{"compound": "Mn2Sc2S5", "space_group": "P2/m", "method": "r2SCAN+rVV10", "ΔHf [eV/atom]": -1.72}
{"compound": "Co3ZnGa3", "space_group": "I4mm", "method": "r²SCAN", "remark": "the magnetic order is undecided", "max. atomic moment [μ_B]": 0.82, "net magnetization [T]": 0.00, "absolute DOS spin polarization at EF [%]": 0.00}
{"compound": "Cu2TiO4", "space_group": "P1", "method": "r²SCAN", "remark": "the magnetic order is undecided", "magnetic moment [μB per atom]": 0.00}
{"compound": "Ga2Sn2O5", "space_group": "Pbcn", "method": "r²SCAN", "computed Eg [eV]": 2.63}
{"compound": "MnCoAsF", "space_group": "P4mm", "method": "r2SCAN+rVV10", "max. atomic moment [μ_B]": 4.37, "net magnetization [T]": 0.02, "absolute DOS spin polarization at EF [%]": 5, "energy gain of the FM state over the most stable alternative spin configuration [meV per magnetic atom]": -39}
{"compound": "ScF3", "space_group": "P2221", "method": "DD-r2SCANH", "excess of the smallest direct bandgap over the fundamental bandgap at the DD-r2SCANH level [eV]": 0.05}
{"compound": "BaB5O7N", "space_group": "P21", "method": "r2SCANh", "ΔHf [eV/atom]": -2.60}
{"compound": "MgB3N3Se", "space_group": "P-3", "system": "(0001)-oriented surface", "method": "r²SCAN", "surface energy [J/m2]": 0.03}
{"compound": "Li2Cr2B4O9(OH)3", "space_group": "Pc", "method": "r2SCAN+U", "mass density [g cm⁻³]": 3.50, "formation energy ΔEcp relative to the most competing phases [meV atom⁻¹]": 73}
{"compound": "Sr2Mg3O5", "space_group": "C2/m", "method": "r²SCAN", "ΔHf [eV/atom]": -2.74}
{"compound": "Fe3MoO6", "space_group": "R-3", "method": "r2SCAN+U", "atomic volume [Å^3/atom]": 11.2}
{"compound": "NaCl-type LaSb", "method": "r2SCAN+rVV10", "magnetic moment [μB per atom]": 0.00}